Computed values

Fe$_8$Ga (I4/mmm, tetragonal) was studied in r2SCAN+rVV10, where its density of electronic states g(E) within roughly 0.2 eV on either side of the Fermi level equals 0.558 states/eV per atom, its spin polarisation near the Fermi level equals -40.04 % and its largest local spin magnetic moment μ$_{spin}$ equals 2.756 μ_B. Within HSE06, HfCu$_4$Zn (F$\bar{4}$3m, cubic) is found to have a B$_0$ of 133 GPa. LuC$_8$ (P6/mmm, hexagonal) (in the LaC$_8$ lattice) was studied in PBEsol, where its density of electronic states g(E) within roughly 0.2 eV on either side of the Fermi level equals 0.258 states/eV per atom. Within WC, Ga4P3Sb (P-43m) is found to have a calculated direct gap E$_g$,dir of 0.328 eV. Sr$_2$TlTaO$_6$ (Fm$\bar{3}$m, cubic) was studied in r2SCAN-L (remark: doubtful), where its hole conductivity effective mass (directional harmonic mean) equals 0.640 mₑ. MgAc$_2$O$_4$ (I4/mmm, tetragonal) was studied in N12, where its calculated direct gap E$_g$,dir equals 2.767 eV. Within r2SCAN, MnAgZnIn (P4mm, tetragonal) is found to have an E$_{form}$ of -0.03 eV per atom. MgTiRhTl (F$\bar{4}$3m, cubic) was studied in PBEsol, where its E$_{form}$ equals -0.20 eV per atom. Within AK13, BaSrIn4O8 (Pm) is found to have a hole conductivity effective mass (directional harmonic mean) of 1.750 mₑ. ordered Ge$_{0.625}$Sn$_{0.375}$ (P$\bar{4}$m2, tetragonal) was studied in GFN1-xTB (tight binding), where its cell volume per atom equals 27.5 Å³ per atom. Ga$_3$AlN$_2$P$_2$ (P3m1, trigonal) (uniaxially strained by -0.75% along [11$\bar{2}$0]) was studied in PET-OMat-S (machine-learned potential), where its E(ε) − E(0) equals 0.459 meV/atom and its uniaxial stress (tension positive) equals -1.161 GPa. Within HSE06, Hf$_2$ZrInC (P4/mmm, tetragonal) (in the Hf$_2$TiInC lattice) is found to have a lowest optical-branch frequency at the BZ center (negative for an imaginary mode) of 133.9 1/cm.